DFT results

formula & case & functional & remark & minimum energy thermochemically required for the reaction at 0 K [eV] \\
\hline
gas-phase ion-pair formation e⁻ + As(OMe) → As⁻ + OCH3⁺ (rearranged) + e⁻ & - & r2SCAN-D4//ωB97X-D3(BJ) & not checked against measurements & 9.24 \\
TeF5 + F⁺ + 2e⁻ channel in the electron ionization of gas-phase TeF6 & - & r2SCAN-D4//ωB97X-D3(BJ) & not checked against measurements & 21.68 \\
gas-phase dissociative electron attachment e⁻ + ZnCl(dmp) → ZnCl⁻ + dmp & dmp: 3-dimethylaminopropyl & ωB97M-V//ωB97X-D3(BJ) & not checked against measurements & 1.44 \\
polar dissociation of an isolated SbH2(SiH3) molecule by electron impact to isomerized SbH(SiH3)⁺ and H⁻ & - & B2GP-PLYP-D3(BJ)//ωB97X-D3(BJ) & not checked against measurements & 10.28 \\
gas-phase dissociative electron attachment e⁻ + SnMe(OH)3 → SnMe(OH)2 + OH⁻ & - & PBE0-D3(BJ)//ωB97X-D3(BJ) & not checked against measurements & 2.19 \\
the gas-phase ion-pair formation e⁻ + SiCl(NH2)2 → Si(NH2)2⁺ + Cl⁻ + e⁻ & - & r2SCAN-D4//ωB97X-D3(BJ) & not checked against measurements & 7.44 \\
gas-phase dissociative electron attachment e⁻ + InEtCl2 → InCl2⁻ + C2H5 & - & B2GP-PLYP-D3(BJ)//ωB97X-D3(BJ) & not checked against measurements & -0.89 \\
gas-phase ion-pair formation e⁻ + Ir(MeCp)(chd) → Ir(MeCp)⁻ + chd⁺ + e⁻ & chd: 1,3-cyclohexadiene & ωB97M-V//ωB97X-D3(BJ) & not checked against measurements & 11.68 \\
the gas-phase dissociative ionization e⁻ + GeH(vinyl) → GeH + C2H3⁺ + 2 e⁻ & - & CCSD(T)//ωB97X-D3(BJ) & not checked against measurements & 11.78 \\
the gas-phase dissociative electron attachment e⁻ + CF3CH2OH → CF3CH2 + OH⁻ & parent molecule: 2,2,2-trifluoroethanol & B2GP-PLYP-D3(BJ)//ωB97X-D3(BJ) & not checked against measurements & 2.19 \\
the gas-phase ion-pair formation e⁻ + BBr3(PMe3) → BBr2(PMe3)⁺ + Br⁻ + e⁻ & - & ωB97M-V//ωB97X-D3(BJ) & not checked against measurements & 6.10 \\
gas-phase dissociative ionization e⁻ + AlCpH → AlCp⁺ + H + 2 e⁻ & - & PBE0-D3(BJ)//ωB97X-D3(BJ) & not checked against measurements & 8.68 \\
the gas-phase dissociative ionization e⁻ + SnH(NMe2)2 → SnH(NMe2) + NMe2⁺ + 2 e⁻ & - & ωB97M-V//ωB97X-D3(BJ) & not checked against measurements; a ground state's spin is unsure; the ion is taken intact, though it has a lower isomer & 9.79 \\
reaction V(O)H(g) + e⁻ → VO⁺(g) + H(g) + 2e⁻ & - & CCSD(T)//ωB97X-D3(BJ) & not checked against measurements; some of this molecule's thresholds have a large triples correction & 9.79 \\
ionizing electron–SiF(OH) collision in the gas phase that yields the SiF cation, a neutral OH fragment and 2 free electrons & - & ωB97M-V//ωB97X-D3(BJ) & not checked against measurements & 12.72 \\
gas-phase dissociative ionization e⁻ + WCp2 → WCp + Cp⁺ + 2 e⁻ & - & ωB97M-V//ωB97X-D3(BJ) & not checked against measurements; a ground state's spin is unsure; a structure keeps a stray imaginary mode & 14.37 \\
the gas-phase ion-pair formation e⁻ + SnH3Br → SnH3⁺ + Br⁻ + e⁻ & - & r2SCAN-D4//ωB97X-D3(BJ) & not checked against measurements & 7.81 \\
reaction ZnCl2(CO)(g) + e⁻ → ZnCl(CO)(g) + Cl⁻(g) & - & PBE0-D3(BJ)//ωB97X-D3(BJ) & not checked against measurements; a ligand is only loosely held, with no true bond & 0.89 \\
gas-phase dissociative ionization e⁻ + P(NMe2) → P⁺ + NMe2 + 2 e⁻ & - & PBE0-D3(BJ)//ωB97X-D3(BJ) & not checked against measurements & 13.32 \\
gas-phase ion-pair dissociation e⁻ + BOF → BO⁺ + F⁻ + e⁻ & - & PBE0-D3(BJ)//ωB97X-D3(BJ) & not checked against measurements & 16.81 \\
gas-phase dissociative ionization e⁻ + Fe(CO)3(NCMe) → Fe(CO)3 + MeCN⁺ + 2 e⁻ & NCMe: acetonitrile & PBE0-D3(BJ)//ωB97X-D3(BJ) & not checked against measurements & 13.02 \\
gas-phase dissociative ionization e⁻ + C3F8 → n-C3F7 + F⁺ + 2 e⁻ & parent molecule: octafluoropropane & PBE0-D3(BJ)//ωB97X-D3(BJ) & - & 22.55 \\
the gas-phase dissociative electron attachment e⁻ + isoprene → CH3CCH2 + C2H3⁻ & parent molecule: 2-methyl-1,3-butadiene & ωB97M-V//ωB97X-D3(BJ) & not checked against measurements & 4.08 \\
reaction AlCl2(NSi2H6)(g) + e⁻ → AlCl(NSi2H6)(g) + Cl⁻(g) & - & PBE0-D3(BJ)//ωB97X-D3(BJ) & not checked against measurements & 1.39 \\
gas-phase ion-pair formation e⁻ + SiH2(NMe2)2 → SiH(NMe2)2⁺ + H⁻ + e⁻ & - & PBE0-D3(BJ)//ωB97X-D3(BJ) & not checked against measurements & 8.64 \\
gas-phase dissociative electron attachment e⁻ + CoCp → Co + Cp⁻ & - & PBE0-D3(BJ)//ωB97X-D3(BJ) & not checked against measurements & 1.10 \\
the gas-phase dissociative electron attachment e⁻ + ScH2(NH2) → ScH2⁻ + NH2 & - & ωB97M-V//ωB97X-D3(BJ) & not checked against measurements; spin-contaminated & 3.70 \\
reaction CH2ClCH2Cl(g) + e⁻ → CH2ClCHCl(g) + H⁻(g) & parent molecule: 1,2-dichloroethane & ωB97M-V//ωB97X-D3(BJ) & not checked against measurements & 3.34 \\
gas-phase ion-pair formation e⁻ + InMe(NiPr2) → In(NiPr2)⁺ + CH3⁻ + e⁻ & - & ωB97M-V//ωB97X-D3(BJ) & not checked against measurements & 7.38 \\
the gas-phase dissociative electron attachment e⁻ + HfCpMe2 → HfMe2⁻ + Cp & - & B2GP-PLYP-D3(BJ)//ωB97X-D3(BJ) & not checked against measurements & 4.22 \\
gas-phase dissociative electron attachment e⁻ + Me2S2 → CH3SS⁻ + CH3 & parent molecule: dimethyl disulfide & B2GP-PLYP-D3(BJ)//ωB97X-D3(BJ) & not checked against measurements & 0.74 \\
ionizing electron–GaF3(C2H4) collision in the gas phase that yields the GaF3 cation, a neutral C2H4 fragment and 2 free electrons & - & CCSD(T)//ωB97X-D3(BJ) & not checked against measurements & 14.87 \\